Simulation summary

With GGA-PBEsol, we obtain for MnFe$_6$Al$_5$ (No. 65) (ε$_{biax}$ = -1% in the (001) plane) a magnetization M of 0.37 μB per atom. Calculations on FeIn4 (Im-3m) (spins 120° spiral) with r²SCAN yield a magnetization M of 0.00 μB per atom. With GGA-PBEsol, we obtain for CoCu (No. 221) a magnetization M of 0.72 μB per atom. Calculations on ferric phosphate (No. 88) (external pressure of 6 GPa) with PBEsol+SOC yield a magnetization M of 0.83 μB per atom. Calculations on Li$_3$NpS$_4$ (No. 15) with PBEsol+SOC yield a magnetization M of 0.21 μB per atom. Calculations on LaMoO$_4$ (No. 141) (cell parameters taken from GdMoO$_4$) with PBEsol+U yield a magnetization M of 0.15 μB per atom. With HSE, we obtain for GdZnSi (No. 187) a magnetization M of 2.43 μB per atom. Calculations on AlB2-type manganese diboride (+2.25% shear, axes [1$\bar{1}$00] and [0001]) with r²SCAN yield a magnetization M of 0.00 μB per atom. Experiment gives unstrained MnB2 (P6/mmm) a saturation moment per atom of 0.19 μB (per Mn atom, corrected for Mn3B4 impurity). Calculations on Mg6MnAs2 (P-62m) (P-62m order with 50% unlike pairs) with r2SCAN+SOC yield a magnetization M of 0.46 μB per atom. With r²SCAN, we obtain for Ni3PtCu (R3m) (at 2.5 GPa) a magnetization M of 0.47 μB per atom. Calculations on AuCu3-type PuAl$_3$ with DFT-LDA (remark: not the ground state) yield a magnetization M of 1.33 μB per atom. With GGA-PBEsol, we obtain for Ti$_3$VRu$_2$Si$_4$ (No. 38) (under uniaxial strain of +3% in the [010] direction, other dimensions fixed) a magnetization M of 0.00 μB per atom. Calculations on praseodymium(III) bromide (No. 63) with HSE06+D3(BJ) yield a magnetization M of 0.50 μB per atom. Calculations on BaVNiP$_2$ (No. 119) (ε$_{biax}$ = -2% in the (001) plane) with SCAN yield a magnetization M of 0.22 μB per atom. Calculations on CaFeTeO$_6$ (No. 149) (↑↑↓ spin order) with B3PW91 yield a magnetization M of 0.07 μB per atom. With BEEF-vdW, we obtain for Mn$_2$Au$_{10}$AlIn (No. 139) (magnetic ordering: ferromagnetic) (remark: doubtful: it relaxed to a cell whose proportions differ from the given one's by over 8%) a magnetization M of 0.65 μB per atom. With r²SCAN, we obtain for NpAsS (No. 129) (ε$_{biax}$ = +1% in the (001) plane) a magnetization M of 1.27 μB per atom. With HSE, we obtain for Co$_3$Pt$_5$ (No. 25) (remark: doubtful: the cell isn't fully relaxed) a magnetization M of 1.07 μB per atom. With optPBE-vdW, we obtain for BaCeCo$_2$O$_6$ (No. 123) (remark: doubtful) a magnetization M of 0.16 μB per atom. With r²SCAN, we obtain for Co$_3$Cu$_7$ (No. 8) (cell parameters taken from Rh$_3$Cu$_7$) a magnetization M of 0.55 μB per atom. With r²SCAN, we obtain for B2 cobalt monosilicide (uniaxially strained by -0.8% along [001]) a magnetization M of 0.46 μB per atom. With HISS, we obtain for V6NiP (Pm-3) a magnetization M of 0.60 μB per atom. With r²SCAN, we obtain for manganese tetraboride (No. 71) (+1.5% (001) biaxial strain, out-of-plane dimension fixed) a magnetization M of 0.13 μB per atom. Calculations on TiVCr$_2$N$_4$ (No. 25) (external pressure of 3 GPa) with GGA-PBEsol (remark: doubtful) yield a magnetization M of 0.41 μB per atom.